Within hybrid DFT (HSE06), LiBePO4 [Pc] is found to have a calculated bandgap of 8.36 eV.
Cs$_{3}$Rb$_{3}$Au$_{2}$N$_{12}$ [C2/m, No. 12] was studied in DD-r²SCANH with spin-orbit coupling, where its calculated bandgap equals 1.81 eV.
Within TASK, LiAl(CN2)2 [C2/m] is found to have a calculated bandgap of 4.68 eV.
Within hybrid DFT (HSE06), Fe$_{2}$CsSe$_{3}$ [Cmcm, No. 63] is found to have a calculated bandgap of 2.14 eV.
Within hybrid DFT (HSE06), GaCuSiSe$_{4}$ [I$\bar{4}$, No. 82] is found to have a calculated bandgap of 2.69 eV.
Within hybrid DFT (HSE06), NiCoF6 [R-3] is found to have a calculated bandgap of 2.77 eV.
Au$_{2}$RbBr$_{7}$ [C2/c, No. 15] (no spin) was studied in r²SCAN+rVV10, where its calculated bandgap equals 0.83 eV.
W$_{4}$VTi$_{4}$ [I4/mmm, No. 139] was studied in DFT (r2SCAN), where its calculated bandgap equals 0.00 eV.
cubic AgF3Mn [No. 221] was studied in hybrid DFT (HSE06), where its calculated bandgap equals 1.52 eV.
Within r²SCAN+U, Cr$_{2}$FeO$_{7}$ [P1, No. 1] is found to have a calculated bandgap of 0.00 eV.
Within r²SCANh, Mg$_{2}$RbSe$_{2}$Br [Imm2, No. 44] is found to have a calculated bandgap of 3.83 eV.
Ba2TiO4 [I4/mmm] was studied in hybrid DFT (HSE06), where its calculated bandgap equals 3.29 eV.